First-principles data

RbLi₂MnCl₆ [P1, no. 1] | r²SCAN+U+rVV10 shifted to the HSE06 gap | long-wavelength refractive index 1.86 | ε_∞ 3.45 | n at 589 nm 2.31 | long-wavelength refractive-index anisotropy 0.225 | Δn at 589 nm 0.235 | photon energy at which the direct absorption coefficient reaches 1 μm⁻¹ 2.06 eV
BaLa₂Mn₂O₇ [I4/mmm, no. 139] | r²SCAN+U | N(E_F) 0.081 per eV per atom